Calculated properties

With HSE06 hybrid DFT, we obtain for TaNb2N [Cmmm, no. 65] a lowest zone-center optical phonon frequency (negative if imaginary) of 106.5 cm^-1.
With DFT (PBEsol), we obtain for Cs4K3RbTe4 [P-43m] a calculated Eg of 1.87 eV.
Calculations on VCo [Pm-3m, no. 221] with TM yield a formation enthalpy of -0.14 eV per atom.
With DFT (PBEsol), we obtain for Ir2CoNi [I-4m2, no. 119] a c13 of 238.3 GPa, a c33 of 535.0 GPa, a c44 of 219.7 GPa, a ν (Hill average) of 0.274, a longitudinal sound velocity vl (polycrystalline) of 5.707 km/s and a polycrystalline transverse sound velocity of 3.185 km/s.
With r2SCAN meta-GGA, we obtain for MgPb2SnTe3S [Pm, no. 6] an average volume per atom of 31.4 Å³ per atom.
With DFT (PBEsol), we obtain for MgZn3S2Te2 [C2, no. 5] (-0.8% [100] uniaxial strain) an average volume per atom of 24.1 Å³ per atom.
Calculations on HgZrF6 [R-3, no. 148] with PET-MAD-S 1.6 (machine-learned potential) (remark: doubtful: it relaxed to a cell whose proportions differ from the given one's by over 8%) yield a c44 of 15.18 GPa, a ν (Hill average) of 0.145, a longitudinal sound velocity vl (polycrystalline) of 2.084 km/s, a polycrystalline transverse sound velocity of 1.343 km/s and a Debye temperature (elastic) of 171.9 K.
With r2SCAN meta-GGA, we obtain for Ag2GeSe2Te [Cmc21, no. 36] a formation enthalpy of -0.18 eV per atom.
Calculations on Pt2Cu3Ni3 [Fmmm, no. 69] with PBEsol+DMFT yield a calculated Eg of 0.00 eV.
With PET-OMAD-S (machine-learned potential), we obtain for Mg5S3Se2 [Cm] (+2.4% biaxial strain in the (001) plane) an average volume per atom of 24.3 Å³ per atom.
With r²SCAN+D3(BJ)-ATM, we obtain for Y3Zn2CdIn6 [C2/m] (+2% uniaxial strain along [010]) a N(E) within ~0.4 eV of EF of 0.334 states/eV per atom, a total energy per atom referenced to zero strain of 2.952 meV atom⁻¹ and a stress along the uniaxial loading direction (positive for tension) of 2.084 GPa.
With r2SCAN meta-GGA, we obtain for In4BiSb2Se [I-42m, no. 121] a theoretical density of 5.728 g/cc, a mean nearest-neighbour (NN) spacing of 2.821 Å, a length of lattice vector a of 6.606 Å, a c-axis length of 13.16 Å, an average distance from Sb to its 4 nearest neighbors of 2.860 Å and an average distance from Bi to its 4 nearest neighbors of 2.927 Å.
With HSE06 hybrid DFT, we obtain for BeCd3S2Se2 [R3m, no. 160] (remark: without LO-TO splitting) a highest Γ-point phonon frequency of 600 cm^-1.
Calculations on Tl2Au2Se3S [Amm2, no. 38] (-1.2% [010] uniaxial strain) with r2SCAN meta-GGA yield an average volume per atom of 27.0 Å³ per atom.
With SCAN0, we obtain for ordered GaAs0.25Sb0.75 [P-4m2, no. 115] a calculated Eg of 1.22 eV. As measured, GaAs0.25Sb0.75 (alloy, F-43m) has a band gap of 0.68 eV (polycrystal, 300 K, optical).
Calculations on MgSiS3 [R-3, no. 148] with evGW0@r²SCAN yield a calculated Eg of 3.03 eV.